Simulation summary

We ran GW (G0W0 from PBE) on AlBN2 (#156) (-2% (0001) biaxial strain) and found that its calculated band gap is 5.01 eV.
When NaHTeO4 (#14) (lattice parameters set to NaHSeO4 values) is calculated with HSE06@PBE, the calculated band gap is 4.33 eV.
When Au2Ag3In5Sn2 (#8) (+2% (001) biaxial strain) is calculated with vdW-DF-C09, the calculated band gap is 0.00 eV.
We ran PBE+D4 on Al2PAs (R3m) and found that its calculated band gap is 1.43 eV.
We ran DFT-LDA on InGaAlSb3 (Cm) (started as Cm (form 2)) and found that its calculated band gap is 0.39 eV.
We ran r2SCAN+rVV10 on Sr4Bi2O (#139) and found that its calculated band gap is 1.23 eV.
We ran PBE+U+SOC on CaLaTi2O6 (#225) (at 6 GPa) and found that its calculated band gap is 0.00 eV.
When Ga5AlN6 (#157) (+3% (0001) biaxial strain) is calculated with HSE06@PBE, the calculated band gap is 3.12 eV.
We ran AM05 on half-Heusler MnPtSb and found that its calculated band gap is 0.00 eV.
When unstrained Cu2S (chalcocite, orthorhombic) is measured, the band gap is 1.2 eV (direct). When copper(I) sulfide (#141) (+1.5% (001) biaxial strain) is calculated with DFT (PBEsol), the calculated band gap is 0.00 eV.
When YInN2 (#166) is calculated with GW (G0W0 from PBEsol), the calculated band gap is 2.40 eV.
We ran r2SCANh on benitoite (BaTiSi3O9) (-0.5% (10-10) biaxial strain) and found that its calculated band gap is 4.68 eV.
When CaSnS2 (#166) (lattice parameters set to CaPbS2 values) is calculated with DFT (PBEsol), the calculated band gap is 1.15 eV.
We ran BLYP on ordered Sc0.8In0.2N (#166) (+1.6% (0001) biaxial strain) and found that its calculated band gap is 0.62 eV.
Experiment gives LiCuS (phase not stated) an optical gap of 2.0 eV (assuming indirect transition, sputtered film, optical transmission and reflection). When LiCuS (#216) (at 4 GPa) is calculated with hybrid DFT (HSE06), the calculated band gap is 2.57 eV.
We ran hybrid DFT (HSE06) on Fe3GeS4O (P-6m2) (+2.4% biaxial strain in the (0001) plane) and found that its calculated band gap is 0.00 eV.
We ran rev-vdW-DF2 on HfZrNbN3 (#44) (-0.8% (001) biaxial strain) and found that its calculated band gap is 0.00 eV.
When ordered Ge0.125Si0.875 (#25) (at 1 GPa) is calculated with DFT (PBEsol), the calculated band gap is 0.39 eV.
As measured, InP (F-43m) has a band gap of 1.35 eV (sphalerite, at Γ). We ran AM05 on zinc-blende InP (F-43m) and found that its calculated band gap is 0.43 eV.
We ran PW91 on CuPt-ordered Al0.5Ga0.5As and found that its calculated band gap is 0.88 eV.
We ran DFT (r2SCAN) on HfWTi2O8 (#8) (uniaxial [010] strain of +1.5%) and found that its calculated band gap is 0.00 eV.
We ran r2SCAN0 on cubic lead titanate (#221) and found that its calculated band gap is 3.74 eV.
When Co2Ag2In3Al3 (#6) (-4.5% (001) biaxial strain) is calculated with DFT (PBE), the calculated band gap is 0.00 eV.
We ran HSE06@PBE on K2PtC2 (P-3m1) (+3% uniaxial strain along [11-20], other dimensions held) and found that its calculated band gap is 1.64 eV.